First-principles data

| Formula | Space group | System | Method | Remark | Result | expt. |
|---|---|---|---|---|---|---|
| LaScMoO6 | P312 | - | r²SCAN | signs depend on the cell's orientation | electrons' part of the Pockels coefficient (r22) 0.45 pm/V; electrons' part of the Pockels coefficient (r41) 0.00 pm/V | - |
| Nb2Ru3Sn2 | R3m | p-type conduction | r2SCAN with spin–orbit coupling | The undoped crystal's own electrons and holes change the coefficient by 10 μV/K or more up to 10¹⁸ per cm³ at 300 K, up to 10¹⁹ at 600 K and up to 10²⁰ at 900 K, and the second set's often at heavier doping and lower temperature too. Those values, of which some even have their sign reversed, hang on the gap, and on giving electrons and holes the same relaxation time. HSE06 gives these bands a gap of 0.69 eV | Seebeck coefficient at 300 K (doping 1e+18 per cm³) 487 μV/K; Seebeck coefficient at 300 K (doping 1e+19 per cm³) 353 μV/K; Seebeck coefficient at 300 K (doping 1e+20 per cm³) 185 μV/K; Seebeck coefficient at 300 K (doping 1e+21 per cm³) 55 μV/K | - |
| germanium(II) telluride (GeTe) | Pnma | p-type conduction | HSE06 with spin–orbit coupling | - | highest power factor over relaxation time (300 K) 6.2 ×10¹⁰ W/(m K² s); highest power factor over relaxation time (600 K) 19 ×10¹⁰ W/(m K² s); highest power factor over relaxation time (900 K) 35 ×10¹⁰ W/(m K² s) | - |
| tetragonal bismuth iron oxide | - | - | r2SCAN+U | has imaginary modes; without LO-TO splitting | highest zone-center phonon frequency 642 cm⁻¹ | BiFeO3 (R3c): highest zone-centre phonon 598.84 cm⁻¹ (E mode, highest Raman-active mode) |
| Zn2GeSiN4 | I-4 | p-type conduction | HSE06 with spin–orbit coupling | - | Seebeck coefficient at 300 K (doping 1e+18 per cm³) 742 μV/K; Seebeck coefficient at 300 K (doping 1e+19 per cm³) 544 μV/K; Seebeck coefficient at 300 K (doping 1e+20 per cm³) 350 μV/K; Seebeck coefficient at 300 K (doping 1e+21 per cm³) 178 μV/K | - |
| CuSc5S8 | F-43m | - | r²SCAN | - | isochoric specific heat at 298 K 0.577 J/(g K) | - |
| CaSb2S4 | C2 | - | r2SCAN and r2SCAN+rVV10 | - | electronic permittivity 7.21; ionic permittivity 23.9; refractive index 2.68; birefringence 0.426; reflectance below the gap 0.209; electronic polarisability 28.5 Å³ per formula unit | - |
| Ru3Al2B2 | Cmmm | - | r²SCAN | - | highest mode slope 4.3 cm-1/GPa; highest mode Gruneisen parameter 1.34; least Gruneisen parameter of modes from 50 cm-1 1.34; bulk modulus 251 GPa | - |